compound & symmetry & system & method & remark & energy of substitution [eV] \\
\hline
cubic yttrium(III) fluoride (YF$_3$) & Pm$\bar{3}$m, no. 221 & Hf replacing Y, 1 in 8 & PBE & doubtful & 3.8 \\
trigonal Ge$_3$SiSn$_2$ & P3m1, no. 156 & Ga replacing Sn (next to 3 Ge and 1 Si), 1 in 8 & r2SCAN & - & -0.2 \\
orthorhombic As$_4$CdZn & F222, no. 22 & Te replacing As, 1 in 16 & SevenNet-l3i5 (machine-learned potential) & - & 0.1 \\
trigonal C$_2$SiW & P3m1, no. 156 & As replacing C (next to 4 Si), under -0.5% of biaxial strain in the (0001) plane (on the ordered crystal's own axes), 1 in 16 & PET-OMat-S (machine-learned potential) & - & 2.5 \\
rhombohedral AlSc & R$\bar{3}$m, no. 166 & Zn replacing Al, under +4.5% of biaxial strain in the (111) plane, 1 in 16 & MACE-MPA-0 (machine-learned potential) & - & 0.1 \\
theta-aluminum(III) oxide & - & Hg replacing Al (6-fold site), 1 in 12 & PBE & - & 9.3 \\
fluorite-type cobalt disilicide & - & Ge replacing Si, 1 in 16 & LDA & doubtful: it includes the strain energy of another functional's geometry & 0.7 \\
rhombohedral GdLiSe$_2$ & R$\bar{3}$m, no. 166 & Zr replacing Gd, 1 in 7 & PET-OMat-S (machine-learned potential) & - & 1.4 \\